Simulation summary

When a dilute Ga dopant in tetragonal yttrium dicarbide (I4/mmm) is calculated with DFT-r2SCAN (remark: it replaces C), the solution enthalpy at the solid solubility limit is 2.83 eV, the misfit volume ΔV is 8.4 Å³ per solute atom and the strongest solute–vacancy binding energy among neighboring sites is 1.71 eV.
When a dilute Ga dopant in Zr6Co16Si7 (Fm-3m) is calculated with DFT-r2SCAN (remark: it replaces Si), the solution enthalpy at the solid solubility limit is 0.17 eV and the misfit volume ΔV is 4.3 Å³ per solute atom.
We ran DFT-r2SCAN on a dilute Ir dopant in FeB-type titanium monosilicide (Pnma) (remark: it replaces Si) and found that its solution enthalpy at the solid solubility limit is 1.74 eV and its misfit volume ΔV is 6.5 Å³ per solute atom.
We ran DFT-r2SCAN on a dilute Pd dopant in Mo6SbS8 (R-3) (remark: it replaces Sb) and found that its solution enthalpy at the solid solubility limit is 0.36 eV and its misfit volume ΔV is -2.5 Å³ per solute atom.
We ran DFT-r2SCAN on a dilute Pd dopant in Sr3Al2Ge2 (Immm) (remark: it replaces Al) and found that its solution enthalpy at the solid solubility limit is 0.68 eV and its misfit volume ΔV is 0.1 Å³ per solute atom.
When a dilute Au dopant in CsCl-type FeCo is calculated with DFT-r2SCAN (remark: it replaces Fe), the solution enthalpy at the solid solubility limit is 0.97 eV and the misfit volume ΔV is 5.5 Å³ per solute atom.
When a dilute Si solute in Cu3Ag (P4/mmm) is calculated with DFT-r2SCAN (remark: it replaces Cu), the solution enthalpy at the solid solubility limit is 0.05 eV and the misfit volume ΔV is 0.7 Å³ per solute atom.
When a dilute Ga solute in NiSi2 (Fm-3m) is calculated with DFT-r2SCAN (remark: it replaces Si), the solution enthalpy at the solid solubility limit is -0.17 eV and the misfit volume ΔV is 0.8 Å³ per solute atom.